formula  space group  system  theory  remark  result
BaRuSbO₆  P312, No. 149  neutral Ba self-interstitial (Baᵢ), 27 atoms/cell  MS-B86bl  -  net spin moment of the cell 7.001 μB; largest spin moment on one atom 1.906 μB
hexagonal perovskite Ba₅Ta₄O₁₅  -  Hf replacing Ta (Hf_Ta) (3-fold site), substitution level 1/4  r2SCAN-L  -  net spin moment of the cell 1 μB; largest spin moment on one atom 0.262 μB
Mg₃Zn₃S₂Te₄  P1, No. 1  Cu replacing Mg (Cu_Mg) (next to 2 S and 2 Te), substitution level 1/9  HLE16  -  net spin moment of the cell 0.989 μB; largest spin moment on one atom 0.229 μB
ordered Sc₀.₂₅Ga₀.₂₅Al₀.₅N  Cmmm, No. 65  neutral missing Sc atom (v_Sc), 32 atoms/cell  SCAN+rVV10  -  net spin moment of the cell 2.953 μB; largest spin moment on one atom 0.347 μB
BaCaZnTe3  Cmcm  neutral Zn vacancy, 36-atom cell  r2SCAN+rVV10  doubtful: the moment doesn't fit the electron count, so bands are partly filled on this k-mesh  net spin moment of the cell 1.316 μB; largest spin moment on one atom 0.372 μB
Li₂CrO₂F  P3̄m1, No. 164  Co replacing Li (Co_Li), substitution level 1/8  GGA-PBEsol  not the ground state  net spin moment of the cell 14 μB; largest spin moment on one atom 2.505 μB
RbTlBr₃  R3̄, No. 148  Ba replacing Rb (Ba_Rb), substitution level 1/6  GGA-PBEsol  doubtful: the moment doesn't fit the electron count, so bands are partly filled on this k-mesh  net spin moment of the cell 0.555 μB; largest spin moment on one atom 0.111 μB
pyrite-type PbO₂  Pa3̄, No. 205  In replacing Pb (In_Pb), substitution level 1/8  LDA  doubtful  net spin moment of the cell 0.000 μB; largest spin moment on one atom 0.000 μB
Cd2SeTe  Cm  Bi substituting for Se (site 4 of 4), 1 in 8  TM  -  net spin moment of the cell 1 μB; largest spin moment on one atom 0.288 μB
O1-NiO₂  P3̄m1, No. 164  Ga replacing Ni (Ga_Ni), substitution level 1/9  rVV10  -  net spin moment of the cell 1 μB; largest spin moment on one atom 0.117 μB
SrI₂  Pbca, No. 61  Te replacing I (Te_I) (3-fold site), substitution level 1/16  r2SCAN+D3(BJ)  -  net spin moment of the cell 1 μB
GaAl₅N₆  P3m1, No. 156  neutral missing N atom (v_N) (site 4 of 6), 48 atoms/cell  LDA  doubtful  net spin moment of the cell 0.186 μB; largest spin moment on one atom 0.055 μB
Ag₃Cu₃P₂S₈  P1, No. 1  Hg replacing Cu (Hg_Cu) (site 2 of 3), substitution level 1/6  r2SCAN+rVV10  -  net spin moment of the cell 0.936 μB; largest spin moment on one atom 0.203 μB
ordered K₀.₄Li₀.₆Br  C2/m, No. 12  neutral F in an interstitial position (Fᵢ), 30 atoms/cell  PBEsol+D3(BJ)  -  net spin moment of the cell 1 μB; largest spin moment on one atom 0.284 μB
monoclinic Cu₂SiS₃  -  vanadium replacing Si, dopant: V, 12.5%  r²SCAN  -  net spin moment of the cell 1 μB; largest spin moment on one atom 1.303 μB
thortveitite (Sc₂Si₂O₇)  C2/m, No. 12  Pd replacing Sc (Pd_Sc), substitution level 1/8  r²SCAN  -  net spin moment of the cell 1 μB; largest spin moment on one atom 0.648 μB
ordered Mg₀.₄Cd₀.₆Se₀.₄Te₀.₆  I4̄m2, No. 119  Bi replacing Mg (Bi_Mg), substitution level 1/6  r²SCAN  -  net spin moment of the cell 1 μB; largest spin moment on one atom 0.362 μB
ordered Mg₀.₅Cd₀.₂₅Hg₀.₂₅Te  Amm2, No. 38  neutral missing Mg atom (v_Mg), 32 atoms/cell  r²SCAN  doubtful: the moment doesn't fit the electron count, so bands are partly filled on this k-mesh  net spin moment of the cell 1.538 μB; largest spin moment on one atom 0.203 μB
MgAc₂NiO₆  Fm3̄m, No. 225  N replacing O (N_O), substitution level 1/24  HLE17  -  net spin moment of the cell 1.098 μB; largest spin moment on one atom 0.793 μB
Al₃B₃As₄Sb₂  P3m1, No. 156  Zn replacing Al (Zn_Al) (site 3 of 3), dopant: Zn, 16.7%  r²SCAN  doubtful  net spin moment of the cell 0.291 μB; largest spin moment on one atom 0.047 μB
pyrochlore La₂Sn₂O₇  -  Sc replacing Sn (Sc_Sn), substitution level 1/8  r²SCAN  -  net spin moment of the cell 1 μB; largest spin moment on one atom 0.089 μB
Sr₃Ga₃Ge₂NbO₁₄  P321, No. 150  Co replacing Ga (Co_Ga), substitution level 1/6  SCAN+rVV10  -  net spin moment of the cell 4 μB; largest spin moment on one atom 3.030 μB
Mo2SeTe3  P2/m  P substituting for Se, 1 in 4  LDA  doubtful  net spin moment of the cell 0.000 μB; largest spin moment on one atom 0.000 μB
Ba3Au2Zn2As4  P-3m1  Mg substituting for Au, 1 in 6  r²SCAN  doubtful  net spin moment of the cell 0.335 μB; largest spin moment on one atom 0.007 μB